Calculated properties

Within optB86b-vdW on r2SCAN geometries, In diffusion by exchange with a vacancy in ZrSi<sub>2</sub> in Cmcm (on Si's site, paired with a vacancy of Si, axes c < a < b) (remark: not checked against measurements; activation energies built on it missed their lab check) is found to have a barrier to migration parallel to the (010) plane of 0.95 eV, an upper bound on the 3D migration barrier of 2.29 eV and an E<sub>saddle</sub>,max (solute hops) − E<sub>min</sub> (solute–vacancy pair) of 0.46 eV. Within RPBE, diffusion of the pair of substitutional B and a vacancy on Si sites along the (112)[1-10] symmetric tilt grain boundary in C11b WSi2 (remark: not checked against measurements; a lower path may exist) is found to have a migration energy barrier in the [11-1] direction of 2.65 eV, a minimum migration barrier over directions, relative to the bulk value of 2.01 eV and a migration barrier in the easiest direction minus the bulk's, plus the segregation energy of -0.93 eV. Within RPBE on r2SCAN geometries, Hf diffusion by exchange with a vacancy in Mo<sub>3</sub>Si in Pm-3n (on Mo's site, paired with a vacancy of Mo) (remark: not checked against measurements; activation energies built on it missed their lab check) is found to have a migration barrier in all three dimensions of 3.42 eV and an E<sub>saddle</sub>,max (solute hops) − E<sub>min</sub> (solute–vacancy pair) of 3.42 eV. Li migration by the interstitial mechanism in TiSi2 in Cmcm (axes a < c < b) was studied in DFT-r2SCAN (remark: not checked against measurements), where its barrier to migration parallel to the (010) plane equals 2.19 eV, its migration barrier in all three dimensions equals 2.97 eV and its solution energy at the highest saddle point, relative to bulk Li equals 4.21 eV. Within PBEsol on r2SCAN geometries, Mg migration by the vacancy mechanism in TaN in P-62m (on Ta's site, paired with a vacancy of Ta) (remark: not checked against measurements; activation energies built on it missed their lab check) is found to have a barrier to migration parallel to the (001) plane of 4.04 eV, an upper bound on the 3D migration barrier of 4.26 eV and an E<sub>saddle</sub>,max (solute hops) − E<sub>min</sub> (solute–vacancy pair) of 1.61 eV. Ge diffusion by exchange with a vacancy in MoC in P-6m2 (on C's site, paired with a vacancy of C) was studied in optB86b-vdW on r2SCAN geometries (remark: not checked against measurements; activation energies built on it missed their lab check), where its barrier to migration parallel to the (001) plane equals 2.70 eV, its upper bound on the 3D migration barrier equals 5.06 eV and its E<sub>saddle</sub>,max (solute hops) − E<sub>min</sub> (solute–vacancy pair) equals 2.42 eV. diffusion of the interstitial N along the Σ3 (112)[1-10] symmetric tilt grain boundary in L12 Al3Sc was studied in DFT-PBEsol (remark: not checked against measurements), where its migration energy barrier in the [1-10] direction equals 1.23 eV, its migration energy barrier in the [11-1] direction equals 1.72 eV, its minimum migration barrier over directions, relative to the bulk value equals 0.13 eV and its migration barrier in the easiest direction minus the bulk's, plus the segregation energy equals -0.75 eV. Within DFT-PBEsol, He diffusing interstitially in cassiterite (SnO<sub>2</sub>) (path: the lowest for long-range travel along one line, charge 0) (remark: not checked against measurements) is found to have a diffusion energy barrier of 0.12 eV, a migration volume (positive if pressure raises the barrier) of 0.7 Å^3, a ∂E<sub>m</sub>/∂ε<sub>biax</sub> in the (001) plane, tensile strain positive of -16 meV/% and a slope of the hopping barrier versus tensile strain for uniaxial loading along [100] of -3 meV/%. Within DFT-HSE06, diffusion of the O self-interstitial along the (10-14) twin boundary in corundum Al2O3 (charge 0) (remark: the same calculation in r2SCAN missed its lab check) is found to have a migration energy barrier in the [-12-10] direction of 2.27 eV, a migration energy barrier in the [-2021] direction of 2.27 eV, a minimum migration barrier over directions, relative to the bulk value of 0.78 eV and a migration barrier in the easiest direction minus the bulk's, plus the segregation energy of -1.34 eV. Ti migration by the interstitial mechanism in NbN in P-6m2 was studied in optB86b-vdW on r2SCAN geometries (remark: not checked against measurements; a lower path may be missing), where its diffusion barrier along [001] equals 1.39 eV, its upper bound on the 3D migration barrier equals 1.70 eV and its solution energy at the highest saddle point, relative to bulk Ti equals 10.79 eV. Within PBEsol on r2SCAN geometries, K diffusion by exchange with a vacancy in Al in Fm-3m (on Al's site, paired with a vacancy of Al) (remark: not checked against measurements) is found to have a migration barrier in all three dimensions of 0.83 eV, an E<sub>saddle</sub>,max (solute hops) − E<sub>min</sub> (solute–vacancy pair) of 0.83 eV and a binding energy of the solute–vacancy pair (positive values mean binding) of 0.70 eV. Vacancy-assisted diffusion of substitutional Li on Ti sites in Ti<sub>2</sub>CN in I4<sub>1</sub>/amd (an ordered alloy) was studied in DFT-r2SCAN (remark: not checked against measurements; activation energies built on it missed their lab check), where its migration barrier in all three dimensions equals 3.71 eV and its E<sub>saddle</sub>,max (solute hops) − E<sub>min</sub> (solute–vacancy pair) equals 1.79 eV. Within PBEsol on r2SCAN geometries, Sc diffusion by exchange with a vacancy in Ni<sub>2</sub>Al<sub>3</sub> in P-3m1 (starting from Sc on Ni's site and a vacancy of Ni, whose lowest pair has Sc moved to Al's site) (remark: not checked against measurements; an upper bound; activation energies built on it missed their lab check) is found to have a barrier to migration parallel to the (001) plane of 2.35 eV, an upper bound on the 3D migration barrier of 2.48 eV and an E<sub>saddle</sub>,max (solute hops) − E<sub>min</sub> (solute–vacancy pair) of 1.55 eV. Within RPBE, diffusion of the pair of substitutional Cl and a vacancy on Al sites along the Σ5 (310)[001] symmetric tilt grain boundary in CsCl-type RhAl (remark: not checked against measurements) is found to have a migration energy barrier in the [001] direction of 1.43 eV, a migration energy barrier in the [1-30] direction of 4.26 eV, a minimum migration barrier over directions, relative to the bulk value of -0.57 eV and a migration barrier in the easiest direction minus the bulk's, plus the segregation energy of -2.78 eV. diffusion of the interstitial O along the coincidence interface of Si-terminated CoSi2(111) with two sheets of graphene (matched at 3:7 surface cells, rotated by 10.9°, graphene strained by 0.1% and 0.1%) was studied in r2SCAN+rVV10 (remark: the same calculation in r2SCAN missed its lab check; an idealized interface), where its migration energy barrier in the [-101] direction equals 0.58 eV, its migration energy barrier in the [1-21] direction equals 0.58 eV, its minimum migration barrier over directions, relative to the bulk value equals -0.56 eV and its migration barrier in the easiest direction minus the bulk's, plus the segregation energy equals -2.07 eV. diffusion of the pair of substitutional Mo and a vacancy on Ni sites along the Σ3 (111)[1-10] symmetric tilt grain boundary in CsCl-type NiAl was studied in DFT-r2SCAN (remark: not checked against measurements; a lower path may exist), where its migration energy barrier in the [1-10] direction equals 2.85 eV, its migration energy barrier in the [11-2] direction equals 2.85 eV, its minimum migration barrier over directions, relative to the bulk value equals 0.10 eV and its migration barrier in the easiest direction minus the bulk's, plus the segregation energy equals -0.50 eV.